{"formula": "a-Ga-Zn-O (cation ratio Ga:Zn = 5:1)", "case": "O atom (bonded to 2 Ga and 1 Zn; 2.91 Å from the defect) at an O vacancy (charge 0; the missing O was bonded to 2 Ga and 1 Zn; nearest metals Ga at 1.6 Å, Ga at 1.7 Å, Zn at 2.6 Å, Ga at 3.0 Å and Ga at 3.3 Å)", "xc": "r2SCAN", "remark": "not checked against measurements; a learned potential made the glass; with the core hole its sign may differ", "initial-state O 1s core-level binding energy shift relative to the O average in the defect-free film [eV]": 0.20, "change in the atom's initial-state O 1s binding energy on introducing the defect [eV]": 0.34}
{"formula": "a-In-Ga-O (cation ratio In:Ga = 1:5)", "case": "O atom (bonded to 3 Ga; 3.21 Å from the defect) at an O vacancy with two H 4.2 and 7.2 Å away (charge +2; as one H on metal and a hydroxyl; the missing O was bonded to 3 Ga; the metals nearest to the vacant site are Ga at 1.9 Å, Ga at 2.2 Å, Ga at 2.3 Å, Ga at 3.0 Å and Ga at 3.0 Å)", "xc": "r2SCAN", "remark": "not checked against measurements; a learned potential made the glass; without the cell's charged background, about 0.2 eV higher per unit of positive charge; with the core hole its sign may differ", "initial-state O 1s core-level binding energy shift relative to the O average in the defect-free film [eV]": 0.01, "change in the atom's initial-state O 1s binding energy on introducing the defect [eV]": 0.03}
{"formula": "a-In-Ga-O (cation ratio In:Ga = 1:2)", "case": "O atom (bonded to 1 In and 2 Ga; to 1 In and 3 Ga without the defect; 2.11 Å from the defect) at an O vacancy (charge 0; the missing O was bonded to 3 Ga; nearest metals Ga at 1.6 Å, Ga at 2.0 Å, Ga at 2.1 Å, In at 3.3 Å and Ga at 3.4 Å)", "xc": "r2SCAN", "remark": "not checked against measurements; a learned potential made the glass; includes a lasting rearrangement of the glass; with the core hole its sign may differ", "initial-state O 1s core-level binding energy shift relative to the O average in the defect-free film [eV]": 0.65, "change in the atom's initial-state O 1s binding energy on introducing the defect [eV]": 0.48}
{"formula": "amorphous In-Ga-Zn oxide (In:Ga:Zn = 1:4:1)", "case": "O atom (bonded to 1 In, 1 Ga and 1 Zn; to 2 In and 1 Ga without the defect; 3.62 Å from the defect) at interstitial H (charge -1; as a hydroxyl; nearest metals Ga at 2.4 Å, Ga at 2.5 Å, Ga at 2.6 Å, Ga at 3.0 Å and In at 3.1 Å)", "xc": "r2SCAN", "remark": "not checked against measurements; a learned potential made the glass; metals trap two of the electrons, and in HSE06 such forms are almost never as stable as charge +1; without the cell's charged background, about 0.2 eV higher per unit of positive charge; with the core hole its sign may differ", "initial-state O 1s core-level binding energy shift relative to the O average in the defect-free film [eV]": -1.14, "change in the atom's initial-state O 1s binding energy on introducing the defect [eV]": -1.34}
{"formula": "a-InGaZnO (In:Ga:Zn = 2:3:1)", "case": "O atom (bonded to 1 In and 2 Ga; 2.99 Å from the defect) at an O vacancy holding one H (charge +1; as H on metal; the missing O was bonded to 1 In and 2 Ga; nearest metals Ga at 1.6 Å, In at 2.5 Å, Ga at 2.8 Å, Ga at 2.8 Å and In at 3.2 Å)", "xc": "r2SCAN", "remark": "not checked against measurements; a learned potential made the glass; includes a lasting rearrangement of the glass; without the cell's charged background, about 0.2 eV higher per unit of positive charge; with the core hole its sign may differ", "initial-state O 1s core-level binding energy shift relative to the O average in the defect-free film [eV]": 0.23, "change in the atom's initial-state O 1s binding energy on introducing the defect [eV]": 0.27}
{"formula": "a-In-Zn-O (cation ratio In:Zn = 5:1)", "case": "O atom (bonded to 3 In; to 4 In without the defect; 3.02 Å from the defect) at an O vacancy holding one H (charge -1; as H on metal; the missing O was bonded to 3 In; nearest metals In at 1.9 Å, In at 2.0 Å, In at 3.4 Å, In at 3.5 Å and Zn at 3.5 Å)", "xc": "r2SCAN", "remark": "not checked against measurements; a learned potential made the glass; it may ionize in a larger cell; metals trap two of the electrons, and in HSE06 such forms are almost never as stable as charge +1; without the cell's charged background, about 0.2 eV higher per unit of positive charge; with the core hole its sign may differ", "initial-state O 1s core-level binding energy shift relative to the O average in the defect-free film [eV]": -0.70, "change in the atom's initial-state O 1s binding energy on introducing the defect [eV]": -0.53}
{"formula": "a-In-Zn-O (cation ratio In:Zn = 1:1)", "case": "O atom (bonded to 3 In and 1 Zn; 3.41 Å from the defect) at an O vacancy with one H 2.2 Å away (charge -1; as H on metal; the missing O was bonded to 2 In and 1 Zn; the metals nearest to the vacant site are In at 1.6 Å, In at 1.8 Å, Zn at 2.3 Å, In at 3.2 Å and In at 3.3 Å)", "xc": "r2SCAN", "remark": "not checked against measurements; a learned potential made the glass; the structure isn't a minimum in HSE06; it may ionize in a larger cell; metals trap two of the electrons, and in HSE06 such forms are almost never as stable as charge +1; without the cell's charged background, about 0.2 eV higher per unit of positive charge; with the core hole its sign may differ", "initial-state O 1s core-level binding energy shift relative to the O average in the defect-free film [eV]": -0.06, "change in the atom's initial-state O 1s binding energy on introducing the defect [eV]": -0.02}
{"formula": "a-In-Zn-O (cation ratio In:Zn = 2:1)", "case": "O atom (bonded to 1 In and 2 Zn; 3.46 Å from the defect) at an O vacancy holding one H (charge +1; as H on metal; the missing O was bonded to 3 In and 1 Zn; nearest metals In at 2.0 Å, Zn at 2.2 Å, In at 2.2 Å, In at 2.7 Å and Zn at 3.3 Å)", "xc": "r2SCAN", "remark": "not checked against measurements; a learned potential made the glass; without the cell's charged background, about 0.2 eV higher per unit of positive charge; with the core hole its sign may differ", "initial-state O 1s core-level binding energy shift relative to the O average in the defect-free film [eV]": -0.71, "change in the atom's initial-state O 1s binding energy on introducing the defect [eV]": -0.02}
{"formula": "a-InGaZnO (In:Ga:Zn = 1:1:4)", "case": "O atom (bonded to 1 Ga and 2 Zn; 2.70 Å from the defect) at an O vacancy holding one H (charge -1; as H on metal; the missing O was bonded to 1 In and 2 Zn; nearest metals Zn at 1.6 Å, Zn at 1.8 Å, In at 1.8 Å, In at 2.8 Å and Zn at 2.8 Å)", "xc": "r2SCAN", "remark": "not checked against measurements; a learned potential made the glass; metals trap two of the electrons, and in HSE06 such forms are almost never as stable as charge +1; without the cell's charged background, about 0.2 eV higher per unit of positive charge; with the core hole its sign may differ", "initial-state O 1s core-level binding energy shift relative to the O average in the defect-free film [eV]": -0.36, "change in the atom's initial-state O 1s binding energy on introducing the defect [eV]": -0.08}
{"formula": "a-InGaZnO (In:Ga:Zn = 3:1:1)", "case": "O atom (bonded to 2 In and 1 Ga; 2.84 Å from the defect) at an O vacancy with one H 2.7 Å away (charge -1; as H on metal; the missing O was bonded to 2 In and 1 Ga; the metals nearest to the vacant site are In at 1.5 Å, Ga at 1.7 Å, In at 2.9 Å, Zn at 3.2 Å and In at 3.3 Å)", "xc": "r2SCAN", "remark": "not checked against measurements; a learned potential made the glass; metals trap two of the electrons, and in HSE06 such forms are almost never as stable as charge +1; includes a lasting rearrangement of the glass; without the cell's charged background, about 0.2 eV higher per unit of positive charge; with the core hole its sign may differ", "initial-state O 1s core-level binding energy shift relative to the O average in the defect-free film [eV]": 0.08, "change in the atom's initial-state O 1s binding energy on introducing the defect [eV]": 0.00}
{"formula": "amorphous In-Ga oxide (In:Ga = 2:1)", "case": "O atom (bonded to 1 In and 2 Ga; 2.59 Å from the defect) at interstitial H (charge -1; as H on metal; nearest metals In at 1.8 Å, In at 2.3 Å, Ga at 2.5 Å, In at 3.2 Å and Ga at 3.5 Å)", "xc": "r2SCAN", "remark": "not checked against measurements; a learned potential made the glass; usually not the lowest form at this charge; without the cell's charged background, about 0.2 eV higher per unit of positive charge; with the core hole its sign may differ", "initial-state O 1s core-level binding energy shift relative to the O average in the defect-free film [eV]": -0.31, "change in the atom's initial-state O 1s binding energy on introducing the defect [eV]": -0.12}
{"formula": "amorphous Ga2O3", "case": "O atom (bonded to 3 Ga; 2.73 Å from the defect) at an O vacancy with one H 2.1 Å away (charge -1; as H on metal; the missing O was bonded to 3 Ga; the metals nearest to the vacant site are Ga at 1.4 Å, Ga at 1.6 Å, Ga at 2.2 Å, Ga at 3.2 Å and Ga at 3.6 Å)", "xc": "r2SCAN", "remark": "not checked against measurements; a learned potential made the glass; metals trap two of the electrons; without the cell's charged background, about 0.2 eV higher per unit of positive charge; with the core hole its sign may differ", "initial-state O 1s core-level binding energy shift relative to the O average in the defect-free film [eV]": 0.13, "change in the atom's initial-state O 1s binding energy on introducing the defect [eV]": -0.05}
{"formula": "amorphous In-Ga-Zn oxide (In:Ga:Zn = 1:2:1)", "case": "O atom (bonded to 1 In, 2 Ga and 1 Zn; 3.74 Å from the defect) at an O vacancy holding one H (charge +1; as H on metal; the missing O was bonded to 1 In and 2 Zn; nearest metals Zn at 1.9 Å, In at 1.9 Å, Zn at 1.9 Å, Ga at 3.5 Å and Ga at 3.7 Å)", "xc": "r2SCAN", "remark": "not checked against measurements; a learned potential made the glass; includes a lasting rearrangement of the glass; without the cell's charged background, about 0.2 eV higher per unit of positive charge; with the core hole its sign may differ", "initial-state O 1s core-level binding energy shift relative to the O average in the defect-free film [eV]": 0.59, "change in the atom's initial-state O 1s binding energy on introducing the defect [eV]": 0.01}
{"formula": "a-InGaZnO (In:Ga:Zn = 1:3:2)", "case": "O atom (bonded to 1 In, 1 Ga and 1 Zn; 3.77 Å from the defect) at an O vacancy with one H 3.6 Å away (charge -1; as H on metal; the missing O was bonded to 1 Ga and 3 Zn; the metals nearest to the vacant site are Zn at 1.2 Å, Ga at 1.6 Å, Zn at 2.4 Å, Ga at 3.0 Å and Ga at 3.5 Å)", "xc": "r2SCAN", "remark": "not checked against measurements; a learned potential made the glass; metals trap two of the electrons, and in HSE06 such forms are almost never as stable as charge +1; without the cell's charged background, about 0.2 eV higher per unit of positive charge; with the core hole its sign may differ", "initial-state O 1s core-level binding energy shift relative to the O average in the defect-free film [eV]": -0.20, "change in the atom's initial-state O 1s binding energy on introducing the defect [eV]": 0.14}
{"formula": "non-crystalline In2O3", "case": "O atom (bonded to 4 In; 3.62 Å from the defect) at interstitial H (charge -1; as H on metal; nearest metals In at 1.9 Å, In at 2.1 Å, In at 2.9 Å, In at 3.3 Å and In at 3.4 Å)", "xc": "r2SCAN", "remark": "not checked against measurements; a learned potential made the glass; usually not the lowest form at this charge; without the cell's charged background, about 0.2 eV higher per unit of positive charge; with the core hole its sign may differ", "initial-state O 1s core-level binding energy shift relative to the O average in the defect-free film [eV]": -0.62, "change in the atom's initial-state O 1s binding energy on introducing the defect [eV]": 0.06}
{"formula": "a-In-Zn-O (cation ratio In:Zn = 1:2)", "case": "O atom (bonded to 2 In and 2 Zn; 2.55 Å from the defect) at two interstitial H from a split H2 (charge 0; as one H on metal and a hydroxyl; the metals nearest to either H are Zn at 1.6 Å, Zn at 2.4 Å, Zn at 2.4 Å, Zn at 2.5 Å and In at 2.6 Å)", "xc": "r2SCAN", "remark": "not checked against measurements; a learned potential made the glass; with the core hole its sign may differ", "initial-state O 1s core-level binding energy shift relative to the O average in the defect-free film [eV]": -0.18, "change in the atom's initial-state O 1s binding energy on introducing the defect [eV]": -0.02}
{"formula": "amorphous In-Ga oxide (In:Ga = 1:1)", "case": "O atom (bonded to 1 In and 2 Ga; 2.76 Å from the defect) at interstitial H (charge +1; as a hydroxyl; nearest metals Ga at 2.4 Å, Ga at 2.5 Å, Ga at 2.5 Å, Ga at 2.6 Å and In at 3.2 Å)", "xc": "r2SCAN", "remark": "not checked against measurements; a learned potential made the glass; without the cell's charged background, about 0.2 eV higher per unit of positive charge; with the core hole its sign may differ", "initial-state O 1s core-level binding energy shift relative to the O average in the defect-free film [eV]": -0.27, "change in the atom's initial-state O 1s binding energy on introducing the defect [eV]": 0.14}
{"formula": "a-Ga-Zn-O (cation ratio Ga:Zn = 1:5)", "case": "O atom (bonded to 4 Zn; 3.78 Å from the defect) at an O vacancy holding one H (charge +1; as H on metal; the missing O was bonded to 5 Zn; nearest metals Zn at 2.1 Å, Zn at 2.1 Å, Zn at 2.4 Å, Zn at 2.4 Å and Zn at 2.8 Å)", "xc": "r2SCAN", "remark": "not checked against measurements; a learned potential made the glass; without the cell's charged background, about 0.2 eV higher per unit of positive charge; with the core hole its sign may differ", "initial-state O 1s core-level binding energy shift relative to the O average in the defect-free film [eV]": 0.21, "change in the atom's initial-state O 1s binding energy on introducing the defect [eV]": 0.24}
{"formula": "a-InGaZnO (In:Ga:Zn = 5:1:6)", "case": "O atom (bonded to 3 In and 1 Zn; 2.90 Å from the defect) at an O vacancy holding one H (charge -1; as H on metal; the missing O was bonded to 3 In and 1 Ga; nearest metals In at 2.2 Å, In at 2.6 Å, Ga at 2.7 Å, In at 2.8 Å and In at 3.3 Å)", "xc": "r2SCAN", "remark": "not checked against measurements; a learned potential made the glass; it may ionize in a larger cell; metals trap two of the electrons, and in HSE06 such forms are almost never as stable as charge +1; without the cell's charged background, about 0.2 eV higher per unit of positive charge; with the core hole its sign may differ", "initial-state O 1s core-level binding energy shift relative to the O average in the defect-free film [eV]": -0.28, "change in the atom's initial-state O 1s binding energy on introducing the defect [eV]": -0.32}
{"formula": "a-InGaZnO (In:Ga:Zn = 1:3:6)", "case": "O atom (bonded to 3 Zn; 3.19 Å from the defect) at an O vacancy holding one H (charge -1; as H on metal; the missing O was bonded to 1 Ga and 3 Zn; nearest metals Zn at 1.9 Å, Zn at 2.0 Å, Ga at 2.1 Å, Zn at 2.7 Å and Ga at 2.8 Å)", "xc": "r2SCAN", "remark": "not checked against measurements; a learned potential made the glass; metals trap two of the electrons, and in HSE06 such forms are almost never as stable as charge +1; without the cell's charged background, about 0.2 eV higher per unit of positive charge; with the core hole its sign may differ", "initial-state O 1s core-level binding energy shift relative to the O average in the defect-free film [eV]": -0.55, "change in the atom's initial-state O 1s binding energy on introducing the defect [eV]": 0.28}
{"formula": "a-InGaZnO (In:Ga:Zn = 5:1:3)", "case": "O atom (bonded to 3 In and 1 Zn; 3.18 Å from the defect) at an O vacancy (charge +2; the missing O was bonded to 1 In and 3 Zn; nearest metals Zn at 2.2 Å, In at 2.2 Å, Zn at 2.3 Å, Zn at 2.3 Å and In at 2.8 Å)", "xc": "r2SCAN", "remark": "not checked against measurements; a learned potential made the glass; without the cell's charged background, about 0.2 eV higher per unit of positive charge; with the core hole its sign may differ", "initial-state O 1s core-level binding energy shift relative to the O average in the defect-free film [eV]": 0.32, "change in the atom's initial-state O 1s binding energy on introducing the defect [eV]": 0.33}
{"formula": "a-InGaZnO (In:Ga:Zn = 4:1:1)", "case": "O atom (bonded to 2 In and 2 Zn; 3.53 Å from the defect) at interstitial H (charge +1; as a hydroxyl; nearest metals In at 2.5 Å, Zn at 2.5 Å, In at 2.6 Å, In at 2.8 Å and In at 3.0 Å)", "xc": "r2SCAN", "remark": "not checked against measurements; a learned potential made the glass; without the cell's charged background, about 0.2 eV higher per unit of positive charge; with the core hole its sign may differ", "initial-state O 1s core-level binding energy shift relative to the O average in the defect-free film [eV]": 0.09, "change in the atom's initial-state O 1s binding energy on introducing the defect [eV]": -0.03}
{"formula": "a-Ga-Zn-O (cation ratio Ga:Zn = 2:1)", "case": "O atom (bonded to 1 Ga and 3 Zn; 2.87 Å from the defect) at interstitial H (charge -1; as H on metal; nearest metals Ga at 1.6 Å, Zn at 1.8 Å, Ga at 2.9 Å, Ga at 3.2 Å and Zn at 3.2 Å)", "xc": "r2SCAN", "remark": "not checked against measurements; a learned potential made the glass; usually not the lowest form at this charge; without the cell's charged background, about 0.2 eV higher per unit of positive charge; with the core hole its sign may differ", "initial-state O 1s core-level binding energy shift relative to the O average in the defect-free film [eV]": -0.86, "change in the atom's initial-state O 1s binding energy on introducing the defect [eV]": -0.18}
{"formula": "a-In-Zn-O (cation ratio In:Zn = 1:5)", "case": "O atom (bonded to 1 In and 3 Zn; 3.51 Å from the defect) at interstitial H (charge -1; as a hydroxyl; nearest metals Zn at 2.5 Å, Zn at 2.6 Å, Zn at 2.6 Å, Zn at 2.7 Å and In at 2.7 Å)", "xc": "r2SCAN", "remark": "not checked against measurements; a learned potential made the glass; it may ionize in a larger cell; metals trap two of the electrons, and in HSE06 such forms are almost never as stable as charge +1; includes a lasting rearrangement of the glass; without the cell's charged background, about 0.2 eV higher per unit of positive charge; with the core hole its sign may differ", "initial-state O 1s core-level binding energy shift relative to the O average in the defect-free film [eV]": 0.01, "change in the atom's initial-state O 1s binding energy on introducing the defect [eV]": -0.01}